Calculated properties

According to SevenNet-l3i5 (machine-learned potential), Sc6ZnBi2 (space group P-62m, No. 189) has a softest optical mode frequency at q = 0 (negative if unstable) of 61.54 cm^-1.